Computed values

Compound	Symmetry	Case	Method	Remark	net spin moment [Bohr magnetons per atom]
Co2PtNiCu4	P3m1	(11-20) surface, 3.8 Å film	r2SCAN	-	0.63
L12-ordered CoPt₃	-	(111) surface plane, thickness t = 4.4 Å	optB88-vdW	-	0.74
U₂SbN₂	I4/mmm, No. 139	(100) surface plane, thickness t = 7.6 Å	PBEsol+D3(BJ)-ATM	-	0.39
MnFeAl	P4/nmm, No. 129	(100) surface plane, thickness t = 5.6 Å	r2SCAN	-	2.14
Sc₃CoCu₂	Cmmm, No. 65	(010) surface plane, thickness t = 13.4 Å	HSE12s	-	0.02
LaFeF₆	Fm3̄m, No. 225	(001) surface plane, thickness t = 4.3 Å	EV93	-	0.62
MoMn2B4	Immm	-	HSE06	-	0.73
GdGa₂	P6/mmm, No. 191	-	r2SCAN	-	2.43
Rh₄Pd	-	(001)-oriented film, approximately 14 Å thick, {110} in cubic notation, with cobalt replacing the outermost rhodium	r2SCAN	-	0.82
fergusonite terbium orthoniobate	-	-	TASK	-	1.00
Mg4CuO5	I4/mmm	-	LDA	doubtful: the run may have ended in a false, metastable or unconverged electronic or spin state	0.00
Hf2VTa6C6	Immm	-	r2SCAN	-	0.05
HfIrCoAl	F4̄3m, No. 216	(110) surface plane, thickness t = 8.7 Å	vdW-DF-cx	-	0.00
Cs₂Rh₂NiS₄	Fmmm, No. 69	(110) surface plane, thickness t = 5.1 Å	PBEsol	-	0.13
ZrTaCoSi₂	I4̄m2, No. 119	(100) surface plane, thickness t = 5.7 Å	PBEsol	-	0.00
ordered CsFe₂Sb₁.₅P₀.₅	Amm2, No. 38	-	AM05	-	0.31
MnNiZn3Cd3	Amm2	-	r2SCAN	-	0.45
VNbO₄	P4̄2₁m, No. 113	(100) surface plane, thickness t = 4.7 Å	PBEsol	-	0.33
Cr4Ru8BeSn3	Pm-3m	-	PBEsol	not the ground state	0.40
CrIr₂Rh	I4/mmm, No. 139	(100) surface plane, thickness t = 5.7 Å	LDA	-	0.44
MnGaB	Cmmm	(110) surface, 8.3 Å film	PBEsol	-	0.33
MnAu₂Sn₆	Immm, No. 71	(001) surface plane, thickness t = 21.4 Å	PBEsol	-	0.27
CoNiZnGe	F4̄3m, No. 216	(110) surface plane, thickness t = 4.0 Å	r2SCAN	-	0.47
Fe₅Pt₅Pd₂	C2/m, No. 12	(100) surface plane, thickness t = 6.0 Å	PBEsol	-	1.46
BFN (Ba₂FeNbO₆)	Fm3̄m, No. 225	-	SCAN	not the ground state	0.50
MnBeTe₂	Cm, No. 8	-	r2SCAN	not the ground state	1.25
GdPdBi	-	(110)-oriented film, ~12 Å thick, outermost Gd replaced by Ce	PBEsol	-	1.53
L12 MnPd₃	-	-	PBEsol	-	1.08
TiMoVO₆	P4₂nm, No. 102	(100) surface plane, thickness t = 7.0 Å	HISS	-	0.26
CaMnF₆	C2/m, No. 12	(100) surface plane, thickness t = 11.7 Å	vdW-DF-cx	-	0.38
ordered Zr₀.₇₅Ti₀.₂₅FeH	Fmm2, No. 42	-	r²SCAN+rVV10	doubtful	0.35
MoCo₈	I4/mmm, No. 139	(001) surface plane, thickness t = 3.5 Å	r2SCAN	doubtful: the cell isn't fully relaxed	1.69